Calculated properties

A top Sn atom (originally bonded to 6 F) carrying 3 dmae (the surface has 3 F fewer; dmae = 2-dimethylaminoethoxide) on SnF4(001) (1.65 nm² cell) was studied in r2SCAN+rVV10 (remark: a state may be metastable; crowded by its periodic images), where its Bader net atomic charge (NAC) of Sn equals 2.68 e, its Σq_Bader over the ligands equals -1.12 e, its outward movement of the Sn atom equals 0.49 Å, its bond length from the Sn atom to its nearest bonded surface atom equals 2.15 Å and its residual coordination number of the Sn atom to the surface equals 3.